First-principles data

PBEsol on HSE06 geometries gives the W–Zn complex (W_In–Zn_Ga) in IGZO [P2/m] (Ga and Zn ordered in rows, charge +1, spin 1/2, on the In site with 6 O at a mean 2.19 Å, about C1 symmetry, nucleus: Zn with 5 O at 1.96 to 2.25 Å, part of the defect, 3.68 Å from the atom with the most spin) (remark: the isotropic part lacks core polarization) a ⁶⁷Zn Fermi contact parameter a of 0.63 MHz and an axial hyperfine parameter b(⁶⁷Zn) (where A∥ = a + 2b) of 0.07 MHz.

DFT-HSE06 gives the Cu–Mg complex (Cu_Zn–Mg_Zn) in zinc oxide (charge +1, spin 1, about C1 symmetry, nucleus: Zn with 4 O at 1.95 to 2.04 Å, 3.31 Å from the atom with the most spin) (remark: the isotropic part lacks core polarization) a ⁶⁷Zn Fermi contact parameter a of -3.79 MHz and an axial hyperfine parameter b(⁶⁷Zn) (where A∥ = a + 2b) of -0.39 MHz.

PBEsol on HSE06 geometries gives the Zn–vacancy complex (Zn_Al–V_Al) in alpha-alumina (charge -2, spin 1, about C1 symmetry, nucleus: Zn with 6 O at 1.93 to 2.20 Å, part of the defect, 3.75 Å from the atom with the most spin) (remark: the isotropic part lacks core polarization) a ⁶⁷Zn Fermi contact parameter a of -9.89 MHz and an axial hyperfine parameter b(⁶⁷Zn) (where A∥ = a + 2b) of 3.71 MHz.

r2SCAN on HSE06 geometries predicts that the Al–Zn complex (Al_Ga–Zn_Ga) in monoclinic gallium oxide (charge 0, spin 1/2, on the Ga site with 4 O at a mean 1.84 Å and the Ga site with 6 O at a mean 2.00 Å, about C1 symmetry, nucleus: Zn with 4 O at 1.89 to 2.03 Å, part of the defect, 2.03 Å from the atom with the most spin) (remark: the isotropic part lacks core polarization) has a ⁶⁷Zn Fermi contact parameter a of -12.0 MHz and an axial hyperfine parameter b(⁶⁷Zn) (where A∥ = a + 2b) of -2.17 MHz.